crystal & space group & case & method & remark & result \\
\hline
ordered Zr0.5Ti0.5SiTe & #99 & - & HISS & doubtful: it relaxed to a cell whose proportions differ from the given one's by over 8% & volume 22 Å³/atom \\
GeSi3C3Sn & #38 & - & PBEsol & - & density of states within about 0.4 eV of the Fermi level 0.114 states/eV per atom \\
ordered Cd0.875Hg0.125S0.875Se0.125 & #8 & Cd_i^×, 32-atom cell, μ_i = μ_i(pure element) & OFR2 & doubtful: it includes the strain energy of another functional's geometry & formation energy 0.7 eV \\
La2Ir2Pt2P3 & I-4m2 & (100) surface, 6.1 Å film & PBEsol & - & surface energy 1.7 J/m2 \\